{"compound": "Zn₁₅Mn₂La₂", "space_group": "R3̄m", "method": "r²SCAN with spin–orbit coupling", "magnetocrystalline anisotropy coefficient [MJ/m³]": -0.099, "magnetocrystalline anisotropy energy [meV per magnetic atom]": -0.097}
{"compound": "Al₆ZnFe₅", "space_group": "Cmmm", "method": "r²SCAN with spin–orbit coupling", "magnetocrystalline anisotropy coefficient [MJ/m³]": 0.16, "magnetocrystalline anisotropy energy [meV per magnetic atom]": 0.032, "μ₀H_a [T]": 1.7, "hardness parameter κ": 1.90, "upper limit of the energy product [kJ/m³]": 11}
{"compound": "V₃Ba₂F₁₂", "space_group": "P1̄", "method": "r²SCAN with spin–orbit coupling", "magnetocrystalline anisotropy coefficient [MJ/m³]": 0.016, "magnetocrystalline anisotropy energy [meV per magnetic atom]": 0.0078}
{"compound": "FeRh", "space_group": "R-3m", "method": "r²SCAN with spin–orbit coupling", "magnetocrystalline anisotropy coefficient [MJ/m³]": 0.92, "magnetocrystalline anisotropy energy [meV per magnetic atom]": 0.15}
{"compound": "CuCoZr₄", "space_group": "P4/mcc", "method": "r²SCAN with spin–orbit coupling", "magnetocrystalline anisotropy coefficient [MJ/m³]": -0.023, "magnetocrystalline anisotropy energy [meV per magnetic atom]": -0.016}
{"compound": "PtMnLi₄O₆", "space_group": "C2", "method": "r²SCAN with spin–orbit coupling", "magnetocrystalline anisotropy coefficient [MJ/m³]": 0.019, "magnetocrystalline anisotropy energy [meV per magnetic atom]": 0.013}
{"compound": "VSbP₂O₈", "space_group": "P2₁/m", "method": "r²SCAN with spin–orbit coupling", "magnetocrystalline anisotropy coefficient [MJ/m³]": 0.032, "magnetocrystalline anisotropy energy [meV per magnetic atom]": 0.031}
{"compound": "RhRuMnTi", "space_group": "F4̄3m", "method": "r²SCAN with spin–orbit coupling", "magnetocrystalline anisotropy coefficient [MJ/m³]": -0.33, "magnetocrystalline anisotropy energy [meV per magnetic atom]": -0.12}
{"compound": "FeCaF₆", "space_group": "P1̄", "method": "r²SCAN with spin–orbit coupling", "magnetocrystalline anisotropy coefficient [MJ/m³]": 0.58, "magnetocrystalline anisotropy energy [meV per magnetic atom]": 0.40, "μ₀H_a [T]": 3.5, "hardness parameter κ": 2.02, "upper limit of the energy product [kJ/m³]": 36}
{"compound": "Y2FeZnC", "space_group": "P4/mmm", "method": "r²SCAN with spin–orbit coupling", "magnetocrystalline anisotropy coefficient [MJ/m³]": 0.21, "magnetocrystalline anisotropy energy [meV per magnetic atom]": 0.12}
{"compound": "NbFe2Ni9", "space_group": "P4/mmm", "method": "r²SCAN with spin–orbit coupling", "magnetocrystalline anisotropy coefficient [MJ/m³]": -0.49, "magnetocrystalline anisotropy energy [meV per magnetic atom]": -0.069}
{"compound": "Fe4PtAl5", "space_group": "P4/mmm", "method": "r²SCAN with spin–orbit coupling", "magnetocrystalline anisotropy coefficient [MJ/m³]": 0.24, "magnetocrystalline anisotropy energy [meV per magnetic atom]": 0.047}
{"compound": "V₂ZnTe₄", "space_group": "I4₁/amd", "method": "r²SCAN with spin–orbit coupling", "magnetocrystalline anisotropy coefficient [MJ/m³]": -2.77, "magnetocrystalline anisotropy energy [meV per magnetic atom]": -1.6}
{"compound": "C₅H₁₁GdO₈", "space_group": "P2₁/m", "method": "r²SCAN with spin–orbit coupling", "magnetocrystalline anisotropy coefficient [MJ/m³]": 0.056, "magnetocrystalline anisotropy energy [meV per magnetic atom]": 0.082}
{"compound": "Hf2V3Mn", "space_group": "R-3m", "method": "r²SCAN with spin–orbit coupling", "magnetocrystalline anisotropy coefficient [MJ/m³]": -9.37, "magnetocrystalline anisotropy energy [meV per magnetic atom]": -1.4}
{"compound": "VScCsI₆", "space_group": "P312", "method": "r²SCAN with spin–orbit coupling", "magnetocrystalline anisotropy coefficient [MJ/m³]": 0.017, "magnetocrystalline anisotropy energy [meV per magnetic atom]": 0.042}